Within r2SCAN, a F–B defect pair (F(i)–B(Si)) in α-quartz SiO2 (P3221, No. 154) (charge -1, C1 symmetry, local vibrational mode: the 2nd highest of 4) (remark: its lab check passed, but had no case like this) is found to have a change in harmonic wavenumber when the defect's boron-11 atom is replaced by boron-10 of 37.7 1/cm.
Within transition-state theory on rev-vdW-DF2//r²SCAN+rVV10, the reaction [C2H5S]* + Hf(NMe2)4 → NMe2* + [C2H5S]Hf(NMe2)3 (Hf(NMe2)4 = tetrakis(dimethylamido)hafnium) at a full inhibitor layer of ethanethiol (bound by EtSH + OH* → C2H5S* + H2O; 3.3 per nm²) on a-HfO2 slab with 6.7 surface OH per nm² (1.19 nm² slab cell, gas phase at 10 Pa) (remark: not checked against measurements; from a constrained structure, not a true saddle; in the adsorbed product the ligand only bridges to the surface; one patch of a glass that a learned potential made; the products lie above the transition state; with estimated vibrations) is found to have a log10(k_−1/s⁻¹) for the reverse step at 250 °C of 7.9.
Au at the In position (Au(In)) in rhombohedral Ga1 In1 O4 Zn1 (R3m, No. 160) was studied in HSE06 (remark: spin-orbit coupling matters here, and is left out; less sure for a partly filled d or f shell; a charge may not be stable; the host's gap may be too narrow), where its (+1/+2) level relative to the valence band maximum equals 1.27 eV, its (+1/+2) level's depth below the conduction band minimum equals 1.77 eV, its (0/+1) level relative to the valence band maximum equals 1.48 eV and its (0/+1) level's depth below the conduction band minimum equals 1.55 eV.
an isolated neutral As–Ag atom pair (lowest-energy state found, ratio of the interatomic potential to the unscreened nuclear repulsion) was studied in scalar-relativistic r²SCAN (remark: not checked against measurements), where its screening function χ at an internuclear separation of 0.8 Å equals 0.0161, its screening function χ at an internuclear separation of 0.9 Å equals 0.0114, its screening function χ at an internuclear separation of 1 Å equals 0.00782, its screening function χ at an internuclear separation of 1.1 Å equals 0.00531, its screening function χ at an internuclear separation of 1.2 Å equals 0.00359 and its screening function χ at an internuclear separation of 1.3 Å equals 0.00242.
An interstitial F atom (F(i)) in rhombohedral BaTiO3 (R3m, No. 160) was studied in r²SCAN with HSE06 band edges (remark: a lower state may be missing), where its lowest stable charge state equals -1 e.
One He atom in amorphous Ga2O3 network (at rest in the deepest energy well of a single cell, centered 2.51 Å from the closest atom of the undisturbed matrix, with a closest contact of 2.54 Å between He and O) was studied in r²SCAN+rVV10 (remark: a learned potential made the glass), where its highest harmonic vibrational wavenumber of the guest in the rigid glass equals 280 1/cm, its guest harm. vib. freq. (2nd highest, glass fixed) equals 250 1/cm and its 3rd highest harmonic frequency of the guest (host atoms fixed) equals 210 1/cm.
a free-standing (110) slab of tetragonal (P42/nmc) ZrO2 with 2 cation layers (each surface loses 2 O per 26 Å² cell and gains 2 F per O lost, hkl referred to a 3.6 × 3.6 × 5.2 Å cell) was studied in r²SCAN on r²SCAN+rVV10 geometries (remark: not checked against measurements), where its energy of the uncleaved crystal above the bulk monoclinic phase (space group P21/c) equals 79.8 meV per cation.
Within ωB97M-V//ωB97X-D3(BJ), gaseous Sn(OEt)⁻ (triplet, anion of: ethoxotin) (remark: the singlet is spin-contaminated, so the true gap is probably about twice this) is found to have a ΔE_elec(singlet − triplet) of 0.17 eV.
BH/Mo(321) (1.11 nm² surface supercell) was studied in rev-vdW-DF2, where its surface work function at 23.4 adsorbates/nm² equals 4.85 eV and its q_Bader per adsorbate (average, 23.4 nm⁻²) equals -0.26 e.
Within r²SCAN+rVV10, wurtzite GaN co-doped with Li (12.5% of cation sites) and Ta (12.5% of cation sites) (zero stress, one Ga36Li6Ta6N48 special quasirandom structure (SQS)) is found to have a mean Z* of N normal to the c axis of -2.66 e and an average Born effective charge of N along the c axis of -2.91 e.
Within scalar-relativistic LDA, an isolated pair of neutral Zn and Au atoms (lowest electronic state found, head-on collision, by centre-of-mass energy) (remark: not checked against measurements) is found to have a r_min at 1000 eV of 0.666 angstrom and a r_min at 3000 eV of 0.492 angstrom.
Within PBE0-D3(BJ)/SMD//B3LYP-D4, the oxidation of the Ge–Ge bond in the Ge model cluster GeH(GeH3)2-GeH3 by aqueous H2O2 (oxidation by a one-step mechanism, 1 mol dm⁻³ etchant, 3 explicit water molecules added) (remark: this method missed its lab check; B3LYP-D4 and ωB97M-V disagree, so the saddle may be misplaced; ωB97M-V's barriers for Ge and SiGe are far above those from measured etch rates) is found to have a Gibbs free energy of activation ΔG‡ at 25 °C for the greatest climb from the reactants or any previously reached minimum of 151.3 kJ mol⁻¹ and a log10(k_Eyring/s⁻¹) per bond at 25 °C with 1 mol/L etchant of -13.7.
Within optB86b-vdW on r²SCAN geometries, Li at the Cu position (Li(Cu)) in tetragonal Al2 Cu1 (I4/mcm, No. 140) (remark: not checked against measurements) is found to have a dissolution energy of Li with elemental bulk Li and Cu as reference states of 0.56 eV.
A N–C defect pair (N(O)–C(Al)) in α-Al2O3 (R-3c, No. 167) (charge -1, spin 1/2, about C1 symmetry, nucleus: Al with 5 O at 1.87 to 1.99 Å and 1 N at 2.01 Å, 2.87 Å from the atom with the most spin) was studied in PBEsol on HSE06 geometries (remark: this charge is never the stable one; the sign means little, as η is near 1), where its ²⁷Al quadrupolar coupling constant equals -3.09 MHz.
The band of the rock of SiH3 bonded to Si (2 modes per cell) at the reacting site after the step Si2H6(g) → SiH3* + SiH3* (at the two atoms of one dimer (bare Si and bare Ge)) on Si(001)-2×1 with all other surface sites capped by H (2.4 nm² supercell) was studied in rev-vdW-DF2 (remark: not checked against measurements; the product may have lower forms), where its IR intensity per cell from the dynamic dipole normal to the surface equals 1.5 km/mol.
gaseous GeMeBr3 (name: tribromo(methyl)germane) was studied in ωB97M-V without VV10//ωB97X-D3(BJ) (remark: not checked against measurements), where its mean static electronic polarisability equals 16.1 Å^3.